| formula | symmetry | measured | functional | result |
|---|---|---|---|---|
| rhombohedral Cu$_{3}$Ag$_{2}$Ge | R-3m | - | r²SCAN | theoretical density 9.404 g/cm3; average nearest-neighbor distance 2.568 Å; unit cell dimension a 5.006 Å; c-axis lattice parameter 11.69 Å; ⟨d⟩ from the Ag site to its 16 NNs 2.922 Å |
| Rb2ZnSnTe4 | I-42m | - | HSE06 | theoretical density 4.934 g/cm3; average nearest-neighbor distance 2.958 Å; unit cell dimension a 8.958 Å; c-axis lattice parameter 7.259 Å; ⟨d⟩ from the Sn site to its 4 NNs 2.764 Å |
| AuBiOTe | P4/nmm | - | r²SCAN | theoretical density 10.83 g/cm3; average nearest-neighbor distance 2.629 Å; unit cell dimension a 4.054 Å; c-axis lattice parameter 10.25 Å; ⟨d⟩ from the Au site to its 8 NNs 2.893 Å |
| rhombohedral SnIn$_{2}$Sb | R3m | - | r²SCAN | theoretical density 6.670 g/cm3; average nearest-neighbor distance 3.071 Å; unit cell dimension a 4.420 Å; c-axis lattice parameter 20.75 Å; ⟨d⟩ from the In site to its 7 NNs 3.146 Å |
| monoclinic Hg$_{4}$S$_{2}$SeTe | C2/m | - | r²SCAN | theoretical density 9.455 g/cm3; average nearest-neighbor distance 2.765 Å; unit cell dimension a 13.51 Å; b lattice parameter 4.015 Å; c-axis lattice parameter 7.051 Å; β (conventional cell) 99.68 degrees |
| tetragonal GaAuZr$_{2}$ | P4/mmm | - | PBEsol | theoretical density 10.09 g/cm3; average nearest-neighbor distance 2.920 Å; unit cell dimension a 3.048 Å; c-axis lattice parameter 7.955 Å; ⟨d⟩ from the Ga site to its 12 NNs 2.955 Å |
| cubic GaAgSrCa | F-43m | - | r²SCAN | theoretical density 4.678 g/cm3; average nearest-neighbor distance 3.277 Å; unit cell dimension a 7.568 Å; ⟨d⟩ from the Sr site to its 8 NNs 3.277 Å |
| rhombohedral Cd$_{4}$SSe$_{3}$ | R3m | - | r²SCAN | theoretical density 5.336 g/cm3; average nearest-neighbor distance 2.612 Å; unit cell dimension a 4.291 Å; c-axis lattice parameter 42.08 Å; ⟨d⟩ from the Cd site to its 4 NNs 2.629 Å |
| trigonal Th$_{2}$NSbO | P3m1 | Th2NSbO ((Na0.25Bi0.75)2O2Cl type, I4/mmm): density 9.76 g/cm³ (oxygen saturated, X-ray density) | r²SCAN | theoretical density 9.451 g/cm3; average nearest-neighbor distance 2.525 Å; unit cell dimension a 4.113 Å; c-axis lattice parameter 7.385 Å; ⟨d⟩ from the Sb site to its 12 NNs 3.467 Å |
| monoclinic Sr$_{6}$SSe$_{3}$Te$_{2}$ | C2/m | - | r²SCAN | theoretical density 4.460 g/cm3; average nearest-neighbor distance 3.135 Å; unit cell dimension a 19.69 Å; b lattice parameter 4.509 Å; c-axis lattice parameter 9.050 Å; β (conventional cell) 103.3 degrees |
| trigonal Sn$_{3}$TeS$_{3}$Se$_{2}$ | P3m1 | - | r²SCAN+D3(BJ) | theoretical density 5.318 g/cm3; average nearest-neighbor distance 2.661 Å; unit cell dimension a 3.779 Å; c-axis lattice parameter 18.63 Å; ⟨d⟩ from the Sn site to its 6 NNs 2.685 Å |
| rhombohedral PbIn$_{2}$Br$_{6}$ | R3 | - | HSE06+D3 | theoretical density 4.353 g/cm3; average nearest-neighbor distance 2.638 Å; unit cell dimension a 7.224 Å; c-axis lattice parameter 23.20 Å; ⟨d⟩ from the In site to its 4 NNs 2.611 Å |
| monoclinic TaNbAsBi | Pc | - | r²SCAN | theoretical density 11.43 g/cm3; average nearest-neighbor distance 2.679 Å; unit cell dimension a 5.159 Å; b lattice parameter 5.164 Å; c-axis lattice parameter 6.606 Å; β (conventional cell) 112.9 degrees |
| trigonal Au$_{3}$PdPt$_{2}$ | P-3m1 | - | r²SCAN | theoretical density 18.53 g/cm3; average nearest-neighbor distance 2.818 Å; unit cell dimension a 5.649 Å; c-axis lattice parameter 7.053 Å; mean bond length at the Pd site for 12-fold coordination 2.842 Å; mean bond length at the Au site for 12-fold coordination 2.845 Å |
| monoclinic W$_{2}$NbMoC$_{2}$ | Pm | - | r²SCAN | theoretical density 12.52 g/cm3; average nearest-neighbor distance 2.127 Å; unit cell dimension a 4.703 Å; b lattice parameter 3.073 Å; c-axis lattice parameter 5.327 Å; β (conventional cell) 90.16 degrees |
| Ga2Al3P5 | Cm | - | PBEsol | theoretical density 3.064 g/cm3; average nearest-neighbor distance 2.362 Å; unit cell dimension a 12.80 Å; b lattice parameter 3.861 Å; c-axis lattice parameter 9.454 Å; β (conventional cell) 119.5 degrees |